Computed values

- Ba$_{6}$NiCu (#163): GGA-PBEsol formation energy 0.03 eV per atom
- Zr$_{3}$C$_{2}$O (#12): AM05 (remark: doubtful: it includes the strain energy of another functional's geometry) formation energy -1.62 eV per atom
- Zr2NiS4 (Cm): TM (remark: doubtful: it includes the strain energy of another functional's geometry) formation energy -1.46 eV per atom
- Ba3Ca4 (I4/mmm): PET-MAD-S 1.6 (machine-learned potential) (remark: doubtful: it relaxed to a cell whose proportions differ from the given one's by over 8%) formation energy 0.03 eV per atom
- Mo$_{2}$CoNi$_{3}$Si$_{6}$ (#6): MACE-MPA-0 (machine-learned potential) formation energy -0.23 eV per atom
- Ta4Nb2C5 (C2/m): r²SCAN formation energy -0.76 eV per atom
- ordered Sn$_{0.5}$Si$_{0.5}$N (#46): GGA-PBEsol formation energy -0.58 eV per atom
- Cs2HgSnTe4 (#121): LDA (remark: doubtful: it includes the strain energy of another functional's geometry) formation energy -0.62 eV per atom
- Y6CoNiTe2 (Pm): GGA-PBEsol formation energy -0.72 eV per atom
- VPd$_{2}$Cu (#123): GGA-PBEsol formation energy -0.20 eV per atom
- Ca$_{2}$W$_{2}$N$_{5}$ (#12): PET-OMat-S (machine-learned potential) formation energy -0.83 eV per atom
- InGa$_{2}$AlO$_{6}$ (#15): GGA-PBEsol formation energy -2.12 eV per atom